DFT results

Task: estimate the rev-vdW-DF2 result for a two-quintuple-layer α-In2Se3 slab (tetrahedral sides away from the van der Waals gap) during interlayer slip from AbBcA-BaCcB to AbBcA-CbAaC (vertical pressure Pz = 2 GPa, site labels in bottom-up order, uppercase anions) (remark: not checked against measurements; a layer's own planes slip at some shifts, so it may keep its form only by symmetry).
Answer: lattice constant (fixed at the lone layer's) 4.057 Å, change in the electrostatic potential step (vacuum above minus below) -100.3 mV and switchable 2D polarization (half the magnitude of the change in the vertical dipole per area) 0.444 pC/m

Task: estimate the optB86b-vdW result for few-layer MoS2 (5 layers, AbA BaB AcA BaB AbA stacking order) (atomic planes listed from the bottom, A/B/C for anions and a/b/c for cations) (remark: not checked against measurements).
Answer: lattice constant (fixed at the lone layer's) 3.161 Å, interlayer binding energy (per interface) 25.28 meV/Å², electrostatic potential step (vacuum above minus below) 0.0 mV and out-of-plane 2D polarization (positive upward) 0.000 pC/m

Q: What does DFT-LDA give for parallel-stacked bilayer MoSe2 along the AbA BcB → AbA CaC sliding path (vertical pressure Pz = 4 GPa, site labels in bottom-up order, uppercase anions) (remark: not checked against measurements)?
A: The lattice constant (fixed at the lone layer's) is 3.244 Å, the change in the electrostatic potential step (vacuum above minus below) is 229.1 mV, the switchable 2D polarization (half the magnitude of the change in the vertical dipole per area) is 1.014 pC/m, the sliding barrier is 49.71 meV per unit cell, the sliding barrier per area is 5.454 meV/Å² and the peak interlayer shear stress is 1467 MPa.

Q: What does rev-vdW-DF2 give for a 4-layer stack of InSe in AbbA CaaC AbbA BccB stacking (atomic planes listed from the bottom, A/B/C for anions and a/b/c for cations) (remark: not checked against measurements)?
A: The lattice constant (fixed at the lone layer's) is 4.035 Å, the interlayer binding energy (per interface) is 15.86 meV/Å², the electrostatic potential step (vacuum above minus below) is -6.1 mV and the out-of-plane 2D polarization (positive upward) is -0.054 pC/m.

Q: What does optB86b-vdW give for a 5-layer stack of BN in Ab Bc Ca Bc Cb stacking (atomic planes listed from the bottom, A/B/C for anions and a/b/c for cations) (remark: not checked against measurements)?
A: The lattice constant (fixed at the lone layer's) is 2.510 Å, the interlayer binding energy (per interface) is 25.49 meV/Å², the electrostatic potential step (vacuum above minus below) is 141.9 mV and the out-of-plane 2D polarization (positive upward) is 1.256 pC/m.

Q: What does optB86b-vdW give for a 5-layer stack of WS2 in AbA BcB CaC BcB AbA stacking (atomic planes listed from the bottom, A/B/C for anions and a/b/c for cations) (remark: not checked against measurements)?
A: The lattice constant (fixed at the lone layer's) is 3.168 Å, the interlayer binding energy (per interface) is 25.10 meV/Å², the electrostatic potential step (vacuum above minus below) is 0.0 mV and the out-of-plane 2D polarization (positive upward) is 0.000 pC/m.

Q: What does rev-vdW-DF2 give for an antiparallel bilayer of H-MoTe2 sliding from AbA BaB to AbA CbC stacking (sites lettered from the bottom, anions in capitals) (remark: not checked against measurements)?
A: The lattice constant (fixed at the lone layer's) is 3.523 Å.

Q: What does optB86b-vdW give for an antiparallel bilayer of PtS2 sliding from AbC AcB to AbC BaC stacking (under a vertical pressure of 2 GPa, sites lettered from the bottom, anions in capitals) (remark: not checked against measurements)?
A: The lattice constant (fixed at the lone layer's) is 3.544 Å, the change in the electrostatic potential step (vacuum above minus below) is -271.2 mV, the switchable 2D polarization (half the magnitude of the change in the vertical dipole per area) is 1.201 pC/m, the 2D elastic constant C11 of one layer is 86.7 N/m and the 2D elastic constant C12 of one layer is 24.2 N/m.

Q: What does DFT-LDA give for a bilayer of WSSe (Se-W-S from the bottom) on MoSe2 sliding from AbA BaB to AbA CbC stacking (stacking notation starts at the bottom, capitals mark anions, common in-plane lattice imposed on the layers) (remark: not checked against measurements)?
A: The lattice constant is 3.216 Å, the change in the electrostatic potential step (vacuum above minus below) is 3.0 mV, the switchable 2D polarization (half the magnitude of the change in the vertical dipole per area) is 0.013 pC/m, the sliding barrier (out of AbA BaB stacking) is 40.15 meV per unit cell, the sliding barrier per area (out of AbA BaB stacking) is 4.483 meV/Å² and the sliding barrier (out of AbA CbC stacking) is 1.33 meV per unit cell.

Q: What does r²SCAN+rVV10 give for a parallel bilayer of H-WTe2 on H-MoTe2 sliding from AbA BcB to AbA CaC stacking (sites lettered from the bottom, anions in capitals, strained to a common lattice) (remark: not checked against measurements)?
A: The lattice constant is 3.538 Å, the biaxial strain of the H-MoTe2 layer is 0.06 %, the biaxial strain of the H-WTe2 layer is -0.06 %, the change in the electrostatic potential step (vacuum above minus below) is 101.3 mV, the switchable 2D polarization (half the magnitude of the change in the vertical dipole per area) is 0.449 pC/m and the interlayer binding energy (in AbA CaC stacking) is 21.17 meV/Å².

Task: estimate the DFT-LDA result for a 5-layer stack of WSe2 in AbA CaC BcB AbA BaB stacking (sites lettered from the bottom, anions in capitals) (remark: not checked against measurements).
Answer: lattice constant (fixed at the lone layer's) 3.252 Å, electrostatic potential step (vacuum above minus below) 197.4 mV and out-of-plane 2D polarization (positive upward) 1.748 pC/m

Task: estimate the rev-vdW-DF2 result for a bilayer of H-WSTe (Te-W-S from the bottom) on MoSe2 sliding from AbA BaB to AbA CbC stacking (stacking notation starts at the bottom, capitals mark anions, common in-plane lattice imposed on the layers) (remark: not checked against measurements).
Answer: lattice constant 3.320 Å, change in the electrostatic potential step (vacuum above minus below) 17.7 mV and switchable 2D polarization (half the magnitude of the change in the vertical dipole per area) 0.079 pC/m

Q: What does DFT-LDA give for a parallel bilayer of GaSe-type AlTe on InSe sliding from AbbA BccB to AbbA CaaC stacking (stacking notation starts at the bottom, capitals mark anions, common in-plane lattice imposed on the layers) (remark: not checked against measurements)?
A: The lattice constant is 3.989 Å, the change in the electrostatic potential step (vacuum above minus below) is 46.1 mV, the switchable 2D polarization (half the magnitude of the change in the vertical dipole per area) is 0.204 pC/m, the sliding barrier (out of AbbA BccB stacking) is 21.13 meV per unit cell, the sliding barrier per area (out of AbbA BccB stacking) is 1.534 meV/Å² and the sliding barrier (out of AbbA CaaC stacking) is 19.08 meV per unit cell.

Task: estimate the r²SCAN+rVV10 result for AP-stacked bilayer HfSe2 along the sliding path from AbC AcB to AbC BaC (εxx = εyy = +4%, atomic planes listed from the bottom, A/B/C for anions and a/b/c for cations) (remark: not checked against measurements).
Answer: lattice constant (fixed at the lone layer's with this strain) 3.898 Å, change in the electrostatic potential step (vacuum above minus below) -61.7 mV, switchable 2D polarization (half the magnitude of the change in the vertical dipole per area) 0.273 pC/m, interlayer binding energy 15.11 meV/Å², sliding barrier 14.06 meV per unit cell and sliding barrier per area 1.068 meV/Å²

Task: estimate the r²SCAN+rVV10 result for an antiparallel bilayer of SnS2 sliding from AbC AcB to AbC BaC stacking (at -4% biaxial strain, sites lettered from the bottom, anions in capitals) (remark: not checked against measurements).
Answer: lattice constant (fixed at the lone layer's with this strain) 3.509 Å, change in the electrostatic potential step (vacuum above minus below) 4.5 mV, switchable 2D polarization (half the magnitude of the change in the vertical dipole per area) 0.020 pC/m, interlayer binding energy 16.27 meV/Å², sliding barrier 12.84 meV per unit cell and sliding barrier per area 1.204 meV/Å²

Q: What does rev-vdW-DF2 give for a parallel bilayer of PtSe2 on GaSe sliding from AbbA BcA to AbbA CaB stacking (sites lettered from the bottom, anions in capitals, strained to a common lattice) (remark: not checked against measurements)?
A: The lattice constant is 3.747 Å, the change in the electrostatic potential step (vacuum above minus below) is 125.4 mV and the switchable 2D polarization (half the magnitude of the change in the vertical dipole per area) is 0.555 pC/m.

Task: estimate the optB86b-vdW result for a stack of MoSe2, WSe2 and WSe2 (bottom to top) in AbA BcB CaC stacking (stacking notation starts at the bottom, capitals mark anions, common in-plane lattice imposed on the layers) (remark: not checked against measurements).
Answer: lattice constant 3.295 Å, interlayer binding energy (per interface) 24.74 meV/Å², electrostatic potential step (vacuum above minus below) -61.6 mV and out-of-plane 2D polarization (positive upward) -0.545 pC/m

Task: estimate the rev-vdW-DF2 result for a 3-layer stack of MoSi2N4 in AbBcBbA BaAcAaB AbBcBbA stacking (atomic planes listed from the bottom, A/B/C for anions and a/b/c for cations) (remark: not checked against measurements).
Answer: lattice constant (fixed at the lone layer's) 2.903 Å, interlayer binding energy (per interface) 25.44 meV/Å², electrostatic potential step (vacuum above minus below) 0.0 mV and out-of-plane 2D polarization (positive upward) 0.000 pC/m

Q: What does DFT (PBEsol) give for a Ga2S3 monolayer (α-In2Se3 prototype) (biaxial strain ε = +1%, relaxation started from a polar configuration, tetrahedrally coordinated metal below and octahedrally coordinated metal above) (remark: not checked against measurements)?
A: The lattice constant is 3.623 Å, the thickness between its outer atomic planes is 5.87 Å, the height of the middle anion above the metals' mean is 0.340 Å, the out-of-plane 2D polarization (positive upward) is -12.86 pC/m, the electrostatic potential step (vacuum above minus below) is -1.453 V and the mean in-plane 2D stress (positive if tensile) is 1.42 N/m.

Q: What does rev-vdW-DF2 give for a stack of MoS2, WS2 and WS2 (bottom to top) in AbA BcB AbA stacking (sites lettered from the bottom, anions in capitals, strained to a common lattice) (remark: not checked against measurements)?
A: The lattice constant is 3.168 Å, the interlayer binding energy (per interface) is 22.43 meV/Å², the electrostatic potential step (vacuum above minus below) is 35.6 mV and the out-of-plane 2D polarization (positive upward) is 0.315 pC/m.